DFT results

1. PtMo2Ti3 in P4/mmm, #123: optB88-vdW average volume per atom 15.8 Å³ per atom